Computed values

- film of R-3m PtCoO2(01-12) on P4_2/mnm GeO2(110): r2SCAN+rVV10 shortest distance across 2.00 Å, interface dipole -0.636 eV
- film of Imm2 SrSi6N8(010) on P4_2/mnm SnO2(100), coincidence cell 2: r2SCAN+rVV10 work of separation 2.71 J/m², shortest distance across 1.59 Å, interface dipole -0.408 eV
- P63/mmc MoS2(0001) on P4/nmm NdOCl(001): r2SCAN+rVV10 work of separation 0.252 J/m², shortest distance across 3.45 Å, interface dipole -0.0386 eV
- film of Pbcn FeAl3Si2(001) on Pnma Ni2Si(001): r2SCAN+rVV10 work of separation 3.73 J/m², shortest distance across 2.27 Å, contact potential -0.0389 eV